Calculated properties

[r²SCAN] Al [Fm-3m], Mn-H pair (Mn on Al's site and interstitial H), 108-site supercell, 4.36 Å apart, sharing 1 host neighbour, H beside 4 Al: minimum H-Al distance = 1.85 Å
[r²SCAN] V2AlC (vanadium aluminum carbide) [P63/mmc, no. 194], H_{i} center, alternative low-energy configuration, H coordinated to 3 Al and 2 V, 1.67 Å from the closest Al site of the defect-free lattice: minimum H-Al distance = 1.87 Å, minimum H-V distance = 1.94 Å